## MgP4O11 (Cmce)
r²SCAN shifted to the HSE06 gap results
direct absorption edge (α = 1 μm⁻¹): 8.30 eV
computed absorption edge offset above E$_{g}$: 0.99 eV
direct absorption edge (α = 10 μm⁻¹): 9.25 eV
α$_{dir}$(589 nm): 0.00 per μm
maximum theoretical PV efficiency for a 0.5-micrometer-thick absorber (direct absorption only): 0.0 %

## rhombohedral Au$_{3}$BaH$_{6}$K (R3, rhombohedral)
r²SCAN shifted to the HSE06 gap results
direct absorption edge (α = 1 μm⁻¹): 3.19 eV
computed absorption edge offset above E$_{g}$: 0.02 eV
direct absorption edge (α = 10 μm⁻¹): 3.43 eV
α$_{dir}$(589 nm): 0.00 per μm
maximum theoretical PV efficiency for a 0.5-micrometer-thick absorber (direct absorption only): 2.8 %

## monoclinic Be$_{2}$Cl$_{5}$Cs (C2, monoclinic)
r²SCAN+rVV10 shifted to the HSE06 gap results
direct absorption edge (α = 1 μm⁻¹): 7.79 eV
computed absorption edge offset above E$_{g}$: 0.41 eV
direct absorption edge (α = 10 μm⁻¹): 8.15 eV
α$_{dir}$(589 nm): 0.00 per μm
maximum theoretical PV efficiency for a 0.5-micrometer-thick absorber (direct absorption only): 0.0 %

## scheelite-type O$_{4}$RbRe
r²SCAN shifted to the HSE06 gap results
direct absorption edge (α = 1 μm⁻¹): 5.96 eV
computed absorption edge offset above E$_{g}$: 0.14 eV
direct absorption edge (α = 10 μm⁻¹): 6.02 eV
α$_{dir}$(589 nm): 0.00 per μm
maximum theoretical PV efficiency for a 0.5-micrometer-thick absorber (direct absorption only): 0.0 %

## triclinic C$_{26}$H$_{38}$N$_{6}$S$_{2}$ (P$\bar{1}$, triclinic)
r²SCAN+rVV10 shifted to the HSE06 gap results
direct absorption edge (α = 1 μm⁻¹): 4.68 eV
computed absorption edge offset above E$_{g}$: 0.12 eV
direct absorption edge (α = 10 μm⁻¹): 5.22 eV
α$_{dir}$(589 nm): 0.00 per μm
maximum theoretical PV efficiency for a 0.5-micrometer-thick absorber (direct absorption only): 0.0 %

## La2Sb2O7 (P1)
r²SCAN shifted to the HSE06 gap results
direct absorption edge (α = 1 μm⁻¹): 3.82 eV
computed absorption edge offset above E$_{g}$: 0.79 eV
direct absorption edge (α = 10 μm⁻¹): 4.61 eV
α$_{dir}$(589 nm): 0.00 per μm
maximum theoretical PV efficiency for a 0.5-micrometer-thick absorber (direct absorption only): 0.2 %

## trigonal AcAtH$_{2}$ (P$\bar{3}$m1, trigonal)
r²SCAN+rVV10 shifted to the HSE06 gap results
direct absorption edge (α = 1 μm⁻¹): 3.74 eV
computed absorption edge offset above E$_{g}$: 0.56 eV
direct absorption edge (α = 10 μm⁻¹): 4.03 eV
α$_{dir}$(589 nm): 0.00 per μm
maximum theoretical PV efficiency for a 0.5-micrometer-thick absorber (direct absorption only): 0.4 %

## La3Ga5GeO14 (P321)
r²SCAN shifted to the HSE06 gap results
direct absorption edge (α = 1 μm⁻¹): 5.34 eV
computed absorption edge offset above E$_{g}$: 0.11 eV
direct absorption edge (α = 10 μm⁻¹): 5.95 eV
α$_{dir}$(589 nm): 0.00 per μm
maximum theoretical PV efficiency for a 0.5-micrometer-thick absorber (direct absorption only): 0.0 %

## triclinic C$_{22}$H$_{14}$N$_{8}$O$_{14}$ (P$\bar{1}$, triclinic)
r²SCAN+rVV10 shifted to the HSE06 gap results
direct absorption edge (α = 1 μm⁻¹): 2.89 eV
computed absorption edge offset above E$_{g}$: 0.07 eV
direct absorption edge (α = 10 μm⁻¹): 2.93 eV
α$_{dir}$(589 nm): 0.00 per μm
maximum theoretical PV efficiency for a 0.5-micrometer-thick absorber (direct absorption only): 5.8 %

## scheelite-type BiLiMo$_{2}$O$_{8}$ (I$\bar{4}$, tetragonal)
r²SCAN shifted to the HSE06 gap results
direct absorption edge (α = 1 μm⁻¹): 4.08 eV
computed absorption edge offset above E$_{g}$: 0.54 eV
direct absorption edge (α = 10 μm⁻¹): 4.08 eV
α$_{dir}$(589 nm): 0.00 per μm
maximum theoretical PV efficiency for a 0.5-micrometer-thick absorber (direct absorption only): 0.0 %

## orthorhombic BaO$_{3}$Te (Pnma, orthorhombic)
r²SCAN shifted to the HSE06 gap results
direct absorption edge (α = 1 μm⁻¹): 4.62 eV
computed absorption edge offset above E$_{g}$: 0.21 eV
direct absorption edge (α = 10 μm⁻¹): 4.93 eV
α$_{dir}$(589 nm): 0.00 per μm
maximum theoretical PV efficiency for a 0.5-micrometer-thick absorber (direct absorption only): 0.0 %

## monoclinic LiNbO$_{3}$ (C2/c, monoclinic)
r²SCAN shifted to the HSE06 gap results
direct absorption edge (α = 1 μm⁻¹): 5.25 eV
computed absorption edge offset above E$_{g}$: 0.08 eV
direct absorption edge (α = 10 μm⁻¹): 5.52 eV
α$_{dir}$(589 nm): 0.00 per μm
maximum theoretical PV efficiency for a 0.5-micrometer-thick absorber (direct absorption only): 0.0 %

## monoclinic Ca$_{3}$O$_{10}$SeTe$_{2}$ (P2$_{1}$, monoclinic)
r²SCAN shifted to the HSE06 gap results
direct absorption edge (α = 1 μm⁻¹): 5.35 eV
computed absorption edge offset above E$_{g}$: 0.13 eV
direct absorption edge (α = 10 μm⁻¹): 5.62 eV
α$_{dir}$(589 nm): 0.00 per μm
maximum theoretical PV efficiency for a 0.5-micrometer-thick absorber (direct absorption only): 0.0 %

## NaNiP3O9 (R3)
r²SCAN+U shifted to the HSE06 gap results
direct absorption edge (α = 1 μm⁻¹): 6.25 eV
computed absorption edge offset above E$_{g}$: 0.04 eV
direct absorption edge (α = 10 μm⁻¹): 7.32 eV
α$_{dir}$(589 nm): 0.00 per μm
maximum theoretical PV efficiency for a 0.5-micrometer-thick absorber (direct absorption only): 0.0 %

## NaLaTeS (R-3m)
r²SCAN+rVV10 shifted to the HSE06 gap results
direct absorption edge (α = 1 μm⁻¹): 3.64 eV
computed absorption edge offset above E$_{g}$: 0.60 eV
direct absorption edge (α = 10 μm⁻¹): 3.71 eV
α$_{dir}$(589 nm): 0.00 per μm
maximum theoretical PV efficiency for a 0.5-micrometer-thick absorber (direct absorption only): 0.7 %

## tetragonal AgBr$_{4}$CoK (I$\bar{4}$, tetragonal)
r²SCAN+U+rVV10 shifted to the HSE06 gap results
direct absorption edge (α = 1 μm⁻¹): 3.60 eV
computed absorption edge offset above E$_{g}$: 0.21 eV
direct absorption edge (α = 10 μm⁻¹): 4.08 eV
α$_{dir}$(589 nm): 0.00 per μm
maximum theoretical PV efficiency for a 0.5-micrometer-thick absorber (direct absorption only): 0.8 %

## triclinic C$_{6}$H$_{2}$Cl$_{3}$NO$_{2}$ (P$\bar{1}$, triclinic)
r²SCAN+rVV10 shifted to the HSE06 gap results
direct absorption edge (α = 1 μm⁻¹): 3.51 eV
computed absorption edge offset above E$_{g}$: 0.02 eV
direct absorption edge (α = 10 μm⁻¹): 3.66 eV
α$_{dir}$(589 nm): 0.00 per μm
maximum theoretical PV efficiency for a 0.5-micrometer-thick absorber (direct absorption only): 1.2 %

## monoclinic LuNa$_{9}$S$_{12}$Si$_{4}$ (C2, monoclinic)
r²SCAN shifted to the HSE06 gap results
direct absorption edge (α = 1 μm⁻¹): 4.10 eV
computed absorption edge offset above E$_{g}$: 0.28 eV
direct absorption edge (α = 10 μm⁻¹): 4.85 eV
α$_{dir}$(589 nm): 0.00 per μm
maximum theoretical PV efficiency for a 0.5-micrometer-thick absorber (direct absorption only): 0.0 %

## K2NiF4-type Ba$_{2}$O$_{4}$Zr
r²SCAN shifted to the HSE06 gap results
direct absorption edge (α = 1 μm⁻¹): 5.17 eV
computed absorption edge offset above E$_{g}$: 0.57 eV
direct absorption edge (α = 10 μm⁻¹): 5.62 eV
α$_{dir}$(589 nm): 0.00 per μm
maximum theoretical PV efficiency for a 0.5-micrometer-thick absorber (direct absorption only): 0.0 %

## orthorhombic CuNb$_{2}$O$_{6}$
r²SCAN shifted to the HSE06 gap results
direct absorption edge (α = 1 μm⁻¹): 3.95 eV
computed absorption edge offset above E$_{g}$: 0.17 eV
direct absorption edge (α = 10 μm⁻¹): 4.41 eV
α$_{dir}$(589 nm): 0.00 per μm
maximum theoretical PV efficiency for a 0.5-micrometer-thick absorber (direct absorption only): 0.0 %

## Cs4CdCl6 (R-3c)
r²SCAN+rVV10 shifted to the HSE06 gap results
direct absorption edge (α = 1 μm⁻¹): 5.61 eV
computed absorption edge offset above E$_{g}$: 0.16 eV
direct absorption edge (α = 10 μm⁻¹): 6.17 eV
α$_{dir}$(589 nm): 0.00 per μm
maximum theoretical PV efficiency for a 0.5-micrometer-thick absorber (direct absorption only): 0.0 %

## monoclinic C$_{8}$H$_{8}$CuN$_{2}$O$_{6}$ (P2$_{1}$/c, monoclinic)
r²SCAN+rVV10 shifted to the HSE06 gap results
direct absorption edge (α = 1 μm⁻¹): 5.49 eV
computed absorption edge offset above E$_{g}$: 1.04 eV
direct absorption edge (α = 10 μm⁻¹): 5.93 eV
α$_{dir}$(589 nm): 0.00 per μm
maximum theoretical PV efficiency for a 0.5-micrometer-thick absorber (direct absorption only): 0.0 %

## rhombohedral Br$_{8}$CaNa$_{3}$Tl$_{3}$ (R$\bar{3}$m, rhombohedral)
r²SCAN+rVV10 shifted to the HSE06 gap results
direct absorption edge (α = 1 μm⁻¹): 4.43 eV
computed absorption edge offset above E$_{g}$: 0.86 eV
direct absorption edge (α = 10 μm⁻¹): 4.70 eV
α$_{dir}$(589 nm): 0.00 per μm
maximum theoretical PV efficiency for a 0.5-micrometer-thick absorber (direct absorption only): 0.0 %

## tetragonal Cl$_{2}$Cs$_{2}$N$_{2}$O$_{6}$Pb (I4$_{1}$/amd, tetragonal)
r²SCAN shifted to the HSE06 gap + SOC results
direct absorption edge (α = 1 μm⁻¹): 3.22 eV
computed absorption edge offset above E$_{g}$: 0.00 eV
direct absorption edge (α = 10 μm⁻¹): 4.18 eV
α$_{dir}$(589 nm): 0.00 per μm
maximum theoretical PV efficiency for a 0.5-micrometer-thick absorber (direct absorption only): 2.7 %

## monoclinic C$_{7}$H$_{6}$N$_{4}$O$_{2}$ (P2$_{1}$/c, monoclinic)
r²SCAN+rVV10 shifted to the HSE06 gap results
direct absorption edge (α = 1 μm⁻¹): 3.37 eV
computed absorption edge offset above E$_{g}$: 0.02 eV
direct absorption edge (α = 10 μm⁻¹): 3.63 eV
α$_{dir}$(589 nm): 0.00 per μm
maximum theoretical PV efficiency for a 0.5-micrometer-thick absorber (direct absorption only): 1.8 %

## triclinic RbKFe₂Br₈ (P1̄, triclinic)
r²SCAN+U+rVV10 shifted to the HSE06 gap results
direct absorption edge (α = 1 μm⁻¹): 3.09 eV
computed absorption edge offset above E$_{g}$: 0.05 eV
direct absorption edge (α = 10 μm⁻¹): 3.17 eV
α$_{dir}$(589 nm): 0.00 per μm
maximum theoretical PV efficiency for a 0.5-micrometer-thick absorber (direct absorption only): 3.6 %

## triclinic C$_{12}$H$_{9}$Cl$_{3}$INO (P$\bar{1}$, triclinic)
r²SCAN+rVV10 shifted to the HSE06 gap results
direct absorption edge (α = 1 μm⁻¹): 4.21 eV
computed absorption edge offset above E$_{g}$: 0.06 eV
direct absorption edge (α = 10 μm⁻¹): 4.57 eV
α$_{dir}$(589 nm): 0.00 per μm
maximum theoretical PV efficiency for a 0.5-micrometer-thick absorber (direct absorption only): 0.0 %

## monoclinic AtCaHO (C2/m, monoclinic)
r²SCAN shifted to the HSE06 gap + SOC results
direct absorption edge (α = 1 μm⁻¹): 3.12 eV
computed absorption edge offset above E$_{g}$: 0.19 eV
direct absorption edge (α = 10 μm⁻¹): 4.11 eV
α$_{dir}$(589 nm): 0.00 per μm
maximum theoretical PV efficiency for a 0.5-micrometer-thick absorber (direct absorption only): 3.1 %

## triclinic CoO$_{4}$Rb$_{4}$ (P$\bar{1}$, triclinic)
r²SCAN+U shifted to the HSE06 gap results
direct absorption edge (α = 1 μm⁻¹): 3.33 eV
computed absorption edge offset above E$_{g}$: 0.04 eV
direct absorption edge (α = 10 μm⁻¹): 3.57 eV
α$_{dir}$(589 nm): 0.00 per μm
maximum theoretical PV efficiency for a 0.5-micrometer-thick absorber (direct absorption only): 2.1 %

## triclinic C$_{30}$H$_{44}$P$_{2}$PtS$_{2}$ (P$\bar{1}$, triclinic)
r²SCAN+rVV10 shifted to the HSE06 gap results
direct absorption edge (α = 1 μm⁻¹): 3.62 eV
computed absorption edge offset above E$_{g}$: 0.02 eV
direct absorption edge (α = 10 μm⁻¹): 3.62 eV
α$_{dir}$(589 nm): 0.00 per μm
maximum theoretical PV efficiency for a 0.5-micrometer-thick absorber (direct absorption only): 0.8 %

## rhombohedral IKO$_{3}$ (R3, rhombohedral)
r²SCAN shifted to the HSE06 gap results
direct absorption edge (α = 1 μm⁻¹): 4.13 eV
computed absorption edge offset above E$_{g}$: 0.00 eV
direct absorption edge (α = 10 μm⁻¹): 4.55 eV
α$_{dir}$(589 nm): 0.00 per μm
maximum theoretical PV efficiency for a 0.5-micrometer-thick absorber (direct absorption only): 0.0 %

## C12H36Cl3CrO6S6 (R-3)
r²SCAN+rVV10 shifted to the HSE06 gap results
direct absorption edge (α = 1 μm⁻¹): 5.03 eV
computed absorption edge offset above E$_{g}$: 0.25 eV
direct absorption edge (α = 10 μm⁻¹): 5.84 eV
α$_{dir}$(589 nm): 0.00 per μm
maximum theoretical PV efficiency for a 0.5-micrometer-thick absorber (direct absorption only): 0.0 %